Calculated properties

transition-state theory on RPBE//r²SCAN+rVV10 run on otherwise H-terminated InN(0001), reaction N2H4(g) + CH3* → N2H3* + CH4(g) (exchange with a surface group; the molecule's H atom bonds to the surface group's C atom, and the rest of the molecule stays on the surface) at a surface In atom, θ(H) = 3/4, H adsorbed on a neighbouring In atom, in-plane cell area 1.30 nm² (remark: not checked against measurements) finished: decadic logarithm of the rate per available site in 1/s, from the gas phase over the barrier, at 1 Torr and 400 °C = -2.9, decadic logarithm of the rate per available site in 1/s, from the gas phase over the barrier, at 1 Torr and 550 °C = -2.1, decadic logarithm of the rate per available site in 1/s, from the gas phase over the barrier, at 1 Torr and 700 °C = -1.6, log10 k (s⁻¹) for barrier crossing from the adsorbed state, 400 °C = 3.3, log10 k (s⁻¹) for barrier crossing from the adsorbed state, 550 °C = 5.0, log10 k (s⁻¹) for barrier crossing from the adsorbed state, 700 °C = 6.1
rev-vdW-DF2 run on bare Mo(110) surface, band of the C-C stretch of CH bonded to two C and Mo (mixed with the bend of CH bonded to two C and Mo; bend of CH bonded to two C and two Mo; the 2nd highest in wavenumber of 3 such; 2 modes per cell) at the reacting site after the step aniline → NHPh* + H* (aniline dissociates at a bond to H), 1.1 nm² per periodic cell (remark: such values missed their lab check in r2SCAN+rVV10; the product may have lower forms) finished: intensity-weighted band centre (harmonic) = 1307 cm^-1
ωB97M-V/SMD//B3LYP-D4 run on second intermediate in the aqueous cleavage of the Si-C bond of SiF3-CH2OH (a cluster model of a low-k film, as made or after a plasma) by F⁻, 3 further explicit waters, etchant at 1 mol/L, associative path; at this point: adduct finished: Wiberg bond order (WBO) of the silicon–carbon bond to the leaving group = 0.69, intrinsic atomic orbital partial charge on the central silicon atom = 1.89 e, leaving-carbon IAO charge = -0.48 e, new-bond Si–O Wiberg index = 0.33
ωB97M-V/SMD//B3LYP-D4 run on first intermediate (IM1) in the aqueous reaction of the HF2⁻ ion with Si(NH2)3-NH2 (silicon nitride cluster model, Si-N cleavage), 2 further explicit waters, etchant at 1 mol/L, associative path; at this point: adduct finished: Wiberg bond order (WBO) of the silicon–nitrogen bond to the leaving group = 0.70, intrinsic atomic orbital partial charge on the central silicon atom = 1.76 e, leaving-nitrogen IAO charge = -1.02 e, new-bond Si–F Wiberg index = 0.47
r²SCAN run on near-interface V_Al in a pseudomorphic Al0.5Ga0.5N/GaN(0001) heterostructure, d = 3.5 Å into Al0.5Ga0.5N from interface 2, (000-1) N-face of GaN abutting Al0.5Ga0.5N, NN: 4 N (remark: one site in one model; one charge is only metastable; the defect moves or rebonds away from this site; a broken-symmetry spin state; the same calculation in HSE06 missed its lab check) finished: Fermi level position above the GaN VBM where the stable charge state changes between +2 and +1 = -0.36 eV
optB88-vdW//rev-vdW-DF2 run on the reaction Al(CH3)2Cl* → Al(CH3)Cl* + CH3* on Al-terminated θ-CuAl2(001) precovered with 2.2 dmap per nm², 1.83 nm² cell, dmap: 1-dimethylamino-2-propoxide (remark: the same calculation in rev-vdW-DF2 missed its lab check on clean surfaces' barriers; the surface itself rearranges; the layer rearranges into a higher form than its reference, and a lower one may exist; getting through the layer probably has a higher barrier) finished: intrinsic activation energy of the surface step, from the adsorbed reactant = 0.70 eV, transition-state energy relative to the gas-phase reactant = -0.79 eV
B3LYP-D4/C-PCM run on the first intermediate in the aqueous cleavage of the Si-O bond of SiF3-OHf(OH)3 (a cluster model of a silicate of Hf) by HF2⁻, 3 further explicit waters, etchant at 1 mol/L, associative path; at this point: adduct finished: Si–O distance to the leaving group = 1.623 Å
PBE0-D3(BJ)//ωB97X-D3(BJ) run on gaseous Mn(SiH3)(CO)5, name: pentacarbonyl(silyl)manganese (remark: not checked against measurements; the double hybrid and the other functionals disagree) finished: vertical ionization energy = 8.97 eV, AIE = 8.59 eV
PBEsol on rescaled r²SCAN geometries run on CoSi (P2_13), suspended (100)-oriented film, 1.75 nm in thickness,, 32-atomic-layer slab, both sides Co/Si-terminated and cleaved 0.87 Å above the next Co/Si plane, top side covered by an ordered H overlayer (5.2 atoms nm⁻²), at 300 K, current parallel to the less conductive in-plane <100> axis (remark: not checked against measurements; functionals differ widely on its moments) finished: G_ball/W (ΔEF = -0.2 eV) = 5.43 G₀/nm, G_ball/W (ΔEF = -0.1 eV) = 4.03 G₀/nm, G_ball/W (ΔEF = +0.1 eV) = 4.07 G₀/nm, G_ball/W (ΔEF = +0.2 eV) = 3.79 G₀/nm
HISS run on an O vacancy near the interface of orthorhombic Hf0.5Zr0.5O2(100) on amorphous Al2O3, 1.3 Å into the amorphous Al2O3 from interface 1, at a site bonded to 3 Al (remark: one site in one model; a metastable level in HSE06; includes a wider rearrangement of the stack; not converged with the cell's size; a lower structure may be missing; the same calculation in HSE06 missed its lab check) finished: ε(+2/+1) above the valence band of orthorhombic-phase Hf0.5Zr0.5O2 = 5.19 eV
a mean-field microkinetic model on RPBE//rev-vdW-DF2 (worse than guessing on published processes) run on thermal ALD of Ni on Ni(111) using Ni(CO)4 and HCOOH, doses: 10 Pa for 2 s then 100 Pa for 10 s, with 5 s purges (remark: this model missed its lab check; the model has no sink for the precursor's carbon, so any that stays limits growth; unlimited, CVD-like growth from an endless supply of gas, with solid C favoured) finished: net Ni atom uptake per ALD cycle at 200 °C = 80000 atoms/nm²
HSE run on rutile GeO2 (P4_2/mnm), Ge-site Cu, charge 0, spin 3/2, about Cs symmetry, nucleus: Ge with 6 O at 1.82 to 1.97 Å, 2.95 Å from the atom with the most spin finished: e²qQ/h of ⁷³Ge = 24.8 MHz, ηQ = 0.13, N↑ − N↓ in the atom's Voronoi cell = -0.009 electrons, s-orbital spin population in the atom's PAW sphere = -0.004 electrons, PAW-sphere p spin population of the atom = -0.007 electrons, Nd↑ − Nd↓ in the atom's PAW sphere = -0.001 electrons
GGA-PBEsol run on theta-Al2O3 (C2/m), Sc migration by the vacancy mechanism, path: the lowest for long-range travel along one line, on Al's site, paired with a vacancy of Al, charge -3 (remark: a rival form or path lies close; not checked against measurements) finished: activation volume for migration (positive when the barrier increases with pressure) = -0.2 Å^3, ∂Em/∂ε_biax in the (001) plane, tensile strain positive = -21 meV/%, dE_m/dε (uniaxial stress ∥ [100], tensile ε > 0) = 61 meV/%
harmonic transition-state theory on rev-vdW-DF2 run on RuO4(a) → RuO3(a) + O(a) on Al-terminated RuAl(100) predosed to a coverage of 16.7 H atoms/nm², slab cell with a surface area of 1.07 nm² (remark: this method missed its lab check on clean surfaces' barriers; the surface itself rearranges; the layer rearranges into a higher form than its reference, and a lower one may exist; the saddle has no imaginary mode on a rigid slab; may be too fast, as any rise to the separated fragments isn't counted) finished: log10 kf(200 °C) in s⁻¹ = 3.3, log10 kf(300 °C) in s⁻¹ = 5.0, log10 kf(400 °C) in s⁻¹ = 6.2
r²SCAN+rVV10 on rev-vdW-DF2 geometries run on pristine Rh(111), ordered monolayer of the alkyne C14H26 (R-C≡CH → RCC* + ½ H2, R = dodecyl), molecular coverage 4.02 nm⁻², 1 per periodic cell (remark: this kind of calculation missed its lab check; such changes were mostly too negative) finished: Φ_coated − Φ_uncoated = -1.45 eV
LAK on r²SCAN geometries run on amorphous In-Ga-O with In:Ga = 1:5, Ga atom (bonded to 5 O; 2.82 Å from the defect) at interstitial H (charge +1; as a hydroxyl; nearest metals Ga at 2.3 Å, Ga at 2.6 Å, Ga at 2.8 Å, Ga at 2.8 Å and Ga at 2.8 Å) (remark: such values missed their lab check; a learned potential made the glass) finished: ⁷¹Ga quadrupolar coupling constant C_Q = 15.1 MHz
RPBE on r²SCAN+rVV10 geometries run on a shorted capacitor of tetragonal (P4mm) PbZr0.5Ti0.5O3 (001) between LaO-ended LaNiO3(001) electrodes, 17 cation planes thick, ending in (Zr,Ti)O2, ordered alloy, cubic perovskite LaNiO3 strained to fit the film, abrupt single-domain model (remark: the same calculation in r2SCAN+rVV10 missed its lab check; the electrode is strained by up to 5.1%; sensitive to spin; carriers spilled into the film in r2SCAN+rVV10, so barriers and fields reflect a pinned band edge, not the interface; includes any change in the interface's bonding) finished: n-type SBH difference between polarization states (away from minus toward the electrode) = 1.72 eV
r²SCAN run on Si, pair made of a substitutional Pt atom and H in an interstitial position, energetically preferred configuration in each charge state finished: charge-state +1 relaxation volume, Fermi level pinned to the valence band edge = 1.3 Å^3, relaxation volume ΔV_rel of the +1 charge state, Fermi energy at the conduction band edge = -1.5 Å^3, lower bound over defect orientations of the formation energy change per unit tensile biaxial strain in the (001) plane, charge +1, Fermi level at VBM = -82 meV/%, maximum dE_f/dε over defect orientations for biaxial tensile strain in the (001) plane, q = +1, EF at the VBM = 26 meV/%, strain sensitivity of the defect formation energy under [110] uniaxial tensile stress, signed minimum over orientations (q = +1, Fermi level at VBM) = -105 meV/%, maximum strain derivative of the defect formation energy over orientations, uniaxial tension along [110], charge state +1, Fermi level at the VBM = 28 meV/%
r²SCAN+rVV10 run on α-cristobalite SiO2(101) with 4.9 single silanols per nm², band of the rock of CH3 bonded to Hf (mixed with the motion of the slab's own bonds; 3 modes per cell) at the reacting site after the step O-H* + Hf(MeCp)2Me(OMe) → O-Hf(MeCp)Me(OMe)* + MeCpH, 1.6 nm² cell (remark: such values missed their lab check in r2SCAN+rVV10; the product may have lower forms; less sure, as it couples to atoms that were held) finished: harmonic wavenumber of the lowest mode in the band = 529 cm^-1, highest harmonic frequency in the band = 579 cm^-1, harmonic vibrational wavenumber for light polarised along the surface normal = 558 cm^-1, IR frequency in the harmonic approximation, with the E-field along the surface = 543 cm^-1
RPBE//rev-vdW-DF2 run on HCHO(a) → HCO(a) + H(a) on Ru(0001) precovered with 1.3 2,3-dimethylbutadiene/nm², 1.59 nm² cell, dmbd: 2,3-dimethylbutadiene (remark: an adsorbed state may be short-lived) finished: reverse activation barrier from the separately adsorbed products = 0.55 eV
HSE06-D3(BJ)//r²SCAN+rVV10 run on Ge(111):H (1 H per top Ge), etch step (*Ge)SiF3 + HCl(g) → *GeH + SiClF3(g) (HCl breaking the last Si-Ge back bond), A_cell = 1.25 nm² (remark: its k-points omit Γ, so the gap may be too wide) finished: theoretical initial thin-slab band gap including surface states = 1.82 eV, vacuum-referenced highest occupied eigenvalue of the slab prior to the step = -5.27 eV, energy of the lowest unoccupied state of the initial slab, referenced to vacuum = -3.45 eV, theoretical HOMO–LUMO gap of the thin slab at the transition state, including surface states = 1.82 eV, theoretical E_LUMO − E_HOMO of the reacted thin slab (surface states counted, any gas product removed) = 1.82 eV, highest occupied orbital energy ε_HOMO of the slab relative to E_vac (post-step, any volatile product removed) = -4.87 eV
optB86b-vdW on r²SCAN geometries run on TaB2 (P6/mmm), Na diffusion by exchange with a vacancy, Ta-site substitutional–vacancy pair, vacancy also on the Ta site (remark: not checked against measurements; a structure wasn't relaxed in its final electronic state) finished: Eb(solute–vacancy), with Eb > 0 for attraction = -0.01 eV
rev-vdW-DF2 run on Al(CH3)BrCl/D0_23-ZrAl3(110) (Al-terminated) (remark: this method missed its lab check on binding energies) finished: ΔG of adsorption at 200 °C and a pressure of 10 Pa, harmonic adsorbate model = -0.65 eV, ΔG of adsorption at 300 °C and a pressure of 10 Pa, harmonic adsorbate model = -0.38 eV, ΔG of adsorption at 400 °C and a pressure of 10 Pa, harmonic adsorbate model = -0.12 eV
r²SCAN+rVV10 run on aniline adsorbed on amorphous Si3N4 with 4.3 F and 4.3 NH per nm², coverage 0.86 per nm², intact (remark: one small patch, and a learned potential made the glass; the surface is metastable, as it has a lower form) finished: net Bader charge of the adsorbate = 0.05 e, vacuum level shift ΔE_vac due to adsorption = -0.62 eV
HISS run on ZnO, pair made of Zn-site Cu and a vacant O site, M_tot = 1 μ_B at q = 0, M_tot = 0 μ_B at q = -1 (remark: one charge is never the lowest (negative U)) finished: total mass-weighted distortion ΔQ (0/-1) = 5.02 amu^½ Å, maximum atomic displacement between charge states 0 and -1 = 0.56 Å
LAK ΔSCF on r²SCAN geometries run on amorphous In-Ga-Zn oxide (In:Ga:Zn = 3:2:1), Ga atom (neighbours O at 1.83, 1.86 and 1.91 Å; H at 1.60 Å; nearest metal In at 2.94 Å; 1.6 Å from the defect) at an O vacancy with one H 2.0 Å away (charge -1; as H on metal; the missing O was bonded to 3 In and 1 Ga; the metals nearest to the vacant site are Ga at 1.8 Å, In at 1.8 Å, In at 2.2 Å, In at 2.4 Å and Ga at 3.8 Å) (remark: not checked against measurements; a learned potential made the glass; it may ionize in a larger cell; metals trap two of the electrons, and in HSE06 such forms are almost never as stable as charge +1; without the cell's charged background, about 0.2 eV higher per unit of positive charge) finished: Ga 2p XPS binding energy shift vs. the mean over Ga atoms in the defect-free film = -0.41 eV
HSE06 on r²SCAN geometries run on amorphous oxide with a metal composition of In:Ga:Zn = 5:1:6, Zn atom (neighbours O at 1.91, 1.95 and 2.04 Å; H at 1.60 Å; nearest metal In at 2.86 Å; 1.6 Å from the defect) at an O vacancy holding one H (charge -1; as H on metal; the missing O was bonded to 3 In and 1 Zn; nearest metals Zn at 1.7 Å, In at 1.9 Å, In at 2.7 Å, Zn at 3.1 Å and In at 3.2 Å) (remark: such values missed their lab check; a learned potential made the glass; metals trap two of the electrons, and in HSE06 such forms are almost never as stable as charge +1) finished: ⁶⁷Zn C_Q = 19.6 MHz, asymmetry parameter η of the electric field gradient tensor = 0.41
ωB97X-D3(BJ) run on transition state of the gas-phase protolysis WH2Cp2 + H2O2 → WH(OOH)Cp2 + H2, on the S = 0 spin surface finished: forming-bond distance r(H–H) = 0.89 Å, Mayer bond index of the incipient H–H bond = 0.65
GGA-PBEsol run on t-phase HfO2 (space group P42/nmc) with 6.25 cation% Sr and 12.5 cation% Ta, cell and ions relaxed to zero stress, single Hf26Ta4Sr2O64 SQS cell (remark: not checked against measurements; the tetragonal cell is distorted, and is tetragonal only on average) finished: average high-frequency dielectric constant ε∞ = 5.26
harmonic transition-state theory on RPBE//rev-vdW-DF2 run on SiHCl3* → SiCl3* + H* on the Ni-terminated (100) surface of δ-Ni2Si (b < a < c setting) with 2.9 PF3/nm² preadsorbed, slab cell with a surface area of 1.05 nm² (remark: the layer rearranges into a higher form than its reference, and a lower one may exist) finished: base-10 logarithm of the per-site reverse rate constant in s⁻¹ at 300 °C and unit coverages = 10.2, decadic logarithm of the reactive sticking coefficient at 300 °C in the absence of blocking by the layer = -5.9
r²SCAN run on sodium-doped ZnTe (F-43m) with a dopant concentration of 5.6×10²⁰ atoms/cm³ (3.12% of the zinc replaced), periodic impurity array (q = 0), undoped r2SCAN+rVV10 latt. params., w/o SOC (remark: not checked against measurements) finished: Fermi level position below the VBM in a rigid-band model of the undoped host with the same number of holes = 0.160 eV, rigid-band density of states at the Fermi level of the undoped host at the same hole concentration = 5.3e+21 per eV per cm³
r²SCAN run on amorphous oxide with a metal composition of In:Ga:Zn = 1:2:1, O atom (bonded to 1 In, 2 Ga and 1 Zn; to 1 In and 2 Ga without the defect; 3.97 Å from the defect) at an O vacancy holding two H (charge +2; as one H on metal and a hydroxyl; the missing O was bonded to 2 Ga and 1 Zn; nearest metals Ga at 1.7 Å, Zn at 2.1 Å, Ga at 2.9 Å, Ga at 3.1 Å and Zn at 3.3 Å) (remark: not checked against measurements; a learned potential made the glass; includes a lasting rearrangement of the glass; without the cell's charged background, about 0.2 eV higher per unit of positive charge; with the core hole its sign may differ) finished: initial-state oxygen 1s core-electron binding energy minus its mean value in the film without defects = 0.12 eV, initial-state ΔBE(O 1s) vs. the same atom without the defect = 0.57 eV